DFT results

intermetallic Ta2MnCuPt12 [I4/mmm], +1% (001) biaxial strain, out-of-plane dimension fixed / DFT-r2SCAN / N(E) within ~0.4 eV of E_F 0.585 states/eV per atom / spin polarization near E_F 4.54 % / highest spin magnetic moment among all atomic sites 4.179 μB
Pb3STe2 [Immm], +3% biaxial strain in the (010) plane, other dimensions held / mTASK (remark: doubtful) / effective mass of electrons 0.20 m_0
silver indium manganese telluride AgInMnTe2 [I-4m2] / DFT-HSE06 / net magnetic moment μ 0.00 Bohr magnetons per atom
intermetallic ZrIr2Co [P4/mmm] / HISS+SOC (remark: without LO-TO splitting) / highest phonon wavenumber at q = 0 (without LO–TO splitting) 236 1/cm